First-principles data

We ran HSE06@PBE on a sheet of SnGeS2 in Pmc21 (2 layers) (remark: doubtful) and found that its ionization potential (IP) is 4.70 eV.